Calculated properties

formula	system	functional	remark	E_f + Em (lowest formation energy, long-range migration barrier), q = +1 [eV]
interstitial hydrogen in amorphous indium gallium zinc oxide (In:Ga:Zn = 2:1:2)	number of atoms: 161, sample index: 6, Fermi level: CBM, reference: ½H2	DD-PBE0	a learned potential made the glass; the activation energy is too high, to judge by measurements	0.52
H at an interstitial site in amorphous In-Ge oxide (In:Ge = 5:1 at. ratio)	number of atoms: 155, sample index: 1, Fermi level: CBM, reference: ½H2	HISS	a learned potential made the glass; the activation energy is too high, to judge by measurements on In-Ga-Zn oxides	0.25